First-principles data

## MgZn4S5 (P3m1)
r2SCAN with independent particles and HSE06's gap results
constringence: 20.6
polarization anisotropy of the absorption onset: 0.10 eV
ε∞ (IPA): 4.91
theoretical maximum solar cell efficiency for a film 500 nm thick: 1.2 %
linear absorption coefficient at a wavelength of 589 nm: 0.00 per μm